the reaction Al(C2H5)2F* → Al(C2H5)F* + C2H5* on Al/Ru-terminated RuAl(110)
functional: optB88-vdW//rev-vdW-DF2
remark: this method puts whole depositions too far uphill
reaction energy with each species adsorbed separately: -0.13 eV

orthorhombic (Pca2_1) Hf0.5Zr0.5O2(001) ferroelectric capacitor with W(110) electrodes at zero bias, 8 cation planes thick, ordered alloy, bcc W strained to fit the film, abrupt single-domain model, polarization counted from cubic fluorite, with 1/2 O removed and 1/2 F added for each outermost cation at its top interface, polarized toward the top interface
functional: r2SCAN+rVV10
remark: not checked against measurements
top-interface n-type SBH change from its stoichiometric value: -0.12 eV

ordered Hf0.5Zr0.5O2 (space group Pc), Al replacing Hf, total magnetic moment 2 μB for q = +1 and 1 μB for q = 0
functional: DD-r2SCAN
remark: the same atoms are lower as another defect; the host also self-traps holes; from an extrapolated curve; such barriers missed their lab check, and real ones can be far lower
height of the crossing point above the initial-state minimum in the configuration coordinate diagram, hole capture at q = 0: 0.02 eV
Marcus barrier for hole capture in charge state 0: 0.04 eV

a-Ga-Zn-O (cation ratio Ga:Zn = 5:1), O atom (bonded to 2 Ga and 1 Zn; 3.87 Å from the defect) at an O vacancy holding one H (charge -1; as H on metal; the missing O was bonded to 3 Ga; nearest metals Ga at 1.6 Å, Ga at 1.7 Å, Ga at 2.1 Å, Ga at 3.2 Å and Ga at 3.6 Å)
functional: r²SCAN
remark: not checked against measurements; a learned potential made the glass; metals trap two of the electrons; without the cell's charged background, about 0.2 eV higher per unit of positive charge; with the core hole its sign may differ
initial-state ΔBE(O 1s) vs. the O mean in the defect-free film: -0.25 eV
O 1s binding energy shift in the initial-state approximation, relative to the same atom without the defect: 0.09 eV

rutile (titanium(IV) oxide), O vacancy, total magnetic moment 0 μB for q = +2 and 1 μB for q = +1
functional: HSE06
remark: depends on the cell's size; from an extrapolated curve; such values missed their lab check
relaxation energy in charge state +1, from the equilibrium geometry of charge state +2: 0.85 eV
Huang–Rhys factor on the q = +1 potential energy surface, starting from the q = +2 structure: 18

Si dangling bond back-bonded to three O atoms near the SiO2/Si(001) interface, 3.1 Å into the amorphous SiO2 from interface 1, total charge 0, reaction: Si• + NH3 → Si-NH2 + H
functional: LC-ωPBE
remark: one path at one site in one model; the bonds that change differ from those named; the products have a lower arrangement; not checked against measurements
energy of the final state with respect to the neutral dangling bond plus free NH3: -0.25 eV

a-In-Ga-O (cation ratio In:Ga = 2:1), O atom (neighbours Ga at 1.80 Å (which has 4 O), Ga at 1.82 Å (4 O), In at 2.20 Å (6 O); 2.54 Å from the defect) at an O vacancy (charge +2; the missing O was bonded to 1 In and 2 Ga; nearest metals Ga at 2.6 Å, In at 2.7 Å, In at 2.9 Å, Ga at 2.9 Å and Ga at 3.5 Å), broadening = 1 eV, energy calibrated to expt. ZnO peak
functional: LAK with a full core hole on r2SCAN geometries
remark: such values missed their lab check; a learned potential made the glass; includes a lasting rearrangement of the glass
O K-edge onset energy (σ = 0.25 Mb): 532.26 eV
O K-edge XAS centroid (528–548 eV): 538.75 eV
O K-edge XANES peak energy (peak 1 of 4): 535.1 eV
energy of the 2nd of 4 maxima in the oxygen K-edge X-ray absorption spectrum: 537.3 eV
energy of the 3rd of 4 absorption maxima at the oxygen K edge: 539.1 eV
O K-edge XAS peak position (4th of 4 peaks): 543.0 eV

wet-etch step in which aqueous HF2⁻ with NH4⁺ cleaves the Ge-Ge bond of GeH(OH)2-GeH3 (cluster model of Ge), 1 M pre-complexed etchant, +3 explicit H2O, associative route
functional: r2SCAN-D4/SMD//B3LYP-D4
remark: this method missed its lab check; the change with temperature is unreliable; ωB97M-V's barriers for Ge and SiGe are far above those from measured etch rates
per-bond log10 TST rate (rate in s⁻¹) for 1 M preassociated etchant at T = 80 °C: -7.6

reaction Ni(tmeda)Cl2* → Ni(CH3N(CH2)CH2CH2N(CH3)CH3)Cl2* + H* on Al/Ni-terminated NiAl(110) precovered with 3.0 CH3CH(CH2)CH3 per nm², 1.64 nm² cell, tmeda: tetramethylethylenediamine
functional: rev-vdW-DF2
remark: this method missed its lab check on clean surfaces' barriers; the barrier may be far too high, as the path may not begin at the reactant's lowest pose; the barrier may be too low, as DFT didn't follow the whole path
reaction barrier measured from the adsorbed reactant: 1.81 eV
transition-state energy relative to the gas-phase reactant: 0.57 eV
change in transition-state energy from the clean surface, with both energies relative to the gas: 0.84 eV

tetragonal germanium oxide, vanadium replacing Ge, charge-state-specific ground-state geometry
functional: DD-r2SCAN
remark: not checked against measurements
defect relaxation volume in charge state +1 at EF = E_VBM: 1.2 Å3
relaxation volume in charge state +1 with the Fermi level at the conduction band minimum: 9.5 Å3
sensitivity of the defect formation energy to biaxial tensile strain in the (001) plane, charge state +1, electron chemical potential at the VBM: -44 meV/%
dE_f/dε (uniaxial stress ∥ [100], tensile ε > 0, q = +1, EF = E_VBM): -11 meV/%

clean AlN(10-10) slab, Ti atom (in Cl3Ti; bonded to 3 Cl, and to 2 N of the surface) of the adsorbed product of the step TiCl4 → TiCl3* + Cl*, θ = 1.08 nm⁻²
functional: r2SCAN+rVV10
remark: the product may have lower forms
shortest Ti–Cl bond length: 2.24 Å
longest Ti-Cl bond distance: 2.55 Å
shortest adsorbate–surface Ti–N distance: 1.78 Å
longest Ti–N(surf) bond length: 2.13 Å
vertical distance above the highest heavy atom of the adsorbate-free surface: 1.6 Å

B-precovered Mo(321) (16.2 B per nm²) with adsorbed MoF6, cell cross-section 1.11 nm^2
functional: RPBE//rev-vdW-DF2
remark: the same calculation in rev-vdW-DF2 missed its lab check on clean surfaces; the search may have missed a lower arrangement of the layer
surface binding energy of the adsorbate, Eb (negative if bound): -1.08 eV